Simulation summary

When an O atom (bonded to 2 In and 2 Zn; 3.92 Å from the defect) at an O vacancy (charge +2; the missing O was bonded to 1 In, 2 Ga and 1 Zn; nearest metals Ga at 1.9 Å, Ga at 2.0 Å, Zn at 2.1 Å, In at 2.5 Å and Zn at 3.7 Å) in amorphous InGaZnO4 of low density (5.24 g/cm³) is calculated with r2SCAN meta-GGA (remark: such values missed their lab check; a learned potential made the glass; includes a lasting rearrangement of the glass), the quadrupole coupling C_Q of ¹⁷O is -2.24 MHz and the field-gradient asymmetry η is 0.76. When the O atom (of those within 4 Å) whose 1s level changes most at an O vacancy (charge +2) in amorphous 5:1:6 indium-gallium-zinc oxide is calculated with LAK with a full core hole on r2SCAN geometries (remark: such values missed their lab check; a learned potential made the glass; some sites aren't minima in HSE06; some sites include a lasting rearrangement of the glass), the centroid of the O K-edge absorption (over 528 to 548 eV, with 1 eV broadening, calibrated to ZnO's measured peak, highest of 16 sites) is 538.83 eV, the scatter (1σ) of the centroid of the O K-edge absorption (over 16 sites) is 0.26 eV, the shift of the onset of the O K-edge absorption (relative to the same atom without the defect, mean over 16 sites) is -0.45 eV, the shift of the onset of the O K-edge absorption (relative to the same atom without the defect, lowest of 16 sites) is -1.34 eV, the shift of the onset of the O K-edge absorption (relative to the same atom without the defect, highest of 16 sites) is -0.01 eV and the scatter (1σ) of the shift of the onset of the O K-edge absorption (over 16 sites) is 0.39 eV. When the formation of the GeHBr⁺/H⁻ ion pair in electron collisions with free GeH2Br molecules is calculated with ωB97M-V//ωB97X-D3(BJ) (remark: not checked against measurements), the thermochemical threshold energy at 0 K is 10.29 eV. When the homogeneous gas reaction in which SiCl4 and SiH(CH3)3 swap ligands to yield SiHCl3 and SiCl(CH3)3 is calculated with CCSD(T)//ωB97X-D3(BJ) (remark: not checked against measurements), the activation enthalpy at 298 K (from separated reactants, singlet path) is 177.0 kJ/mol. We ran HSE06 hybrid DFT on a Sb-on-Al substitution in alpha-Al2O3 (M_tot = 1 μ_B at q = -3, M_tot = 0 μ_B at q = -4, metastable state at q = -3) (remark: one charge is never the lowest (negative U); an unsure charge correction; such energies were too low in their lab check) and found that its vertical photoionization energy (electron release from charge -4) is 2.36 eV and its vertical emission energy if radiative (hole capture at charge -4) is 5.76 eV. When an O atom (bonded to 1 In and 3 Zn; 2.65 Å from the defect) at interstitial H (charge -1; as a hydroxyl; nearest metals Zn at 2.3 Å, Zn at 2.4 Å, In at 2.5 Å, Zn at 2.8 Å and Zn at 3.1 Å) in amorphous In-Ga-Zn oxide (In:Ga:Zn = 1:1:2) is calculated with r2SCAN meta-GGA (remark: such values missed their lab check; a learned potential made the glass; metals trap two of the electrons, and in HSE06 such forms are almost never as stable as charge +1), the quadrupole coupling C_Q of ¹⁷O is -2.42 MHz and the field-gradient asymmetry η is 0.20. We ran transition-state theory on r2SCAN-D4//PBE0-D3(BJ) on the gas-phase reaction SbH2(NMe2) → SbH + HNMe2 (remark: not checked against measurements; the products need a change of spin) and found that its log10 of the high-pressure rate constant in s⁻¹ (200 °C) is -3.8, its log10 of the high-pressure rate constant in s⁻¹ (300 °C) is -0.8 and its log10 of the high-pressure rate constant in s⁻¹ (400 °C) is 1.2. When SiCl2CH3 adsorbed at the Ni-terminated (100) face of δ-Ni2Si, with axes b < a < c is calculated with r2SCAN+rVV10//rev-vdW-DF2 (remark: the same calculation in rev-vdW-DF2 missed its lab check), the formation energy (against CH4(g), SiH4(g), HCl(g) and H2(g)) is -3.45 eV. When the product complex of the gas-phase silylation Ru(CH3)Cp(CO)2 + SiH4 → Ru(SiH3)(CH3)(CO)2 + CpH (total electron spin 0) is calculated with r2SCAN-D4//ωB97X-D3(BJ) (remark: not checked against measurements), the enthalpy at 298 K relative to the separated reactants is 44.1 kJ/mol. We ran PBEsol ΔSCF on r2SCAN+rVV10 geometries on a surface O atom (bonded to 3 Hf, and to Hf of the adsorbate; 1.1 Å below the adsorbate-free surface's top heavy atom) beside intact adsorbed Hf(NEtMe)4 on hydroxylated m-HfO2(-111) slab with 2.3 singly coordinated and 2.3 bridge-bonded OH groups per nm² of surface (surface coverage 0.76 nm⁻²) (remark: its lab check passed, but had no case like this) and found that its core-level O 1s binding energy (from the vacuum level of the adsorbate-free surface, calibrated to one measured line) is 535.22 eV and its core-level O 1s binding-energy shift (relative to the substrate's own line) is -0.13 eV. When an inhibitor layer of acetylacetone (enol) (bound by Hacac + H* → C5H7O2* + H2) on H/Si(100)-(2×1) at one H per dimer atom (in-plane cell area 1.18 nm²) is calculated with r2SCAN+rVV10 (remark: this method missed its lab check on layers' densities and losses; this layer may not form), the saturation coverage (until sites run out or further molecules gain over 0.5 eV less than the first) is 3.4 molecules per nm². We ran PBE0-D3(BJ)//ωB97X-D3(BJ) on the gas-phase dissociative electron attachment e⁻ + SiMe2(NEt2) → SiMe(NEt2) + CH3⁻ (remark: not checked against measurements) and found that its thermochemical threshold energy at 0 K is 2.24 eV.